| Crystal | Case | Method | Remark | Dissociation energy at 0 K [eV] |
|---|---|---|---|---|
| gas-phase dissociation SnCl2(SMe2)⁺ → SnCl2⁺ + Me2S | - | ωB97M-V//ωB97X-D3(BJ) | not checked against measurements | 2.30 |
| gas-phase dissociation i-C3F7CN⁺ (much stretched) → (CF3)2CCN + F⁺ | parent molecule: heptafluoroisobutyronitrile | ωB97M-V//ωB97X-D3(BJ) | not checked against measurements; DFT may falsely share the charge between the ion's pieces | 9.25 |
| gas-phase unimolecular decomposition of the RuO2Br2 cation to RuOBr2 + O⁺ | - | ωB97M-V//ωB97X-D3(BJ) | not checked against measurements; a ground state's spin is unsure | 7.18 |
| reaction NiHF⁺(g, rearranged) → NiH⁺(g) + F(g) | - | ωB97M-V//ωB97X-D3(BJ) | not checked against measurements | 4.93 |
| the gas-phase dissociation NiO(OH)⁻ → NiO + OH⁻ | - | ωB97M-V//ωB97X-D3(BJ) | not checked against measurements | 4.57 |
| anion dissociation (WH2Cl⁻ → WH2 + Cl⁻, gas phase) | - | ωB97M-V//ωB97X-D3(BJ) | not checked against measurements | 2.45 |
| gas-phase dissociation MoCp2⁻ → MoCp + Cp⁻ | - | ωB97M-V//ωB97X-D3(BJ) | not checked against measurements | 4.10 |
| gas-phase dissociation RhCp(py)⁻ (rearranged) → RhCp⁻ + pyridine | py: pyridine | ωB97M-V//ωB97X-D3(BJ) | not checked against measurements | 1.90 |
| dissociation of Fe(O2CH)⁺ into Fe⁺ and O2CH in the gas phase | - | ωB97M-V//ωB97X-D3(BJ) | not checked against measurements; a ground state's spin is unsure | 4.39 |
| gas-phase unimolecular decomposition of the BH2(CO) cation to BH(CO) + H⁺ | - | ωB97M-V//ωB97X-D3(BJ) | not checked against measurements | 8.67 |
| gas-phase dissociation Fe(C4H6)(CO)2⁺ → Fe(CO)2 + 1,3-C4H6⁺ | ligand: butadiene | ωB97M-V//ωB97X-D3(BJ) | not checked against measurements; a ground state's spin is unsure | 3.99 |
| gas-phase dissociation AlMe2(CH2tBu)⁺ → AlMe2⁺ + CH2tBu | - | ωB97M-V//ωB97X-D3(BJ) | not checked against measurements | 1.31 |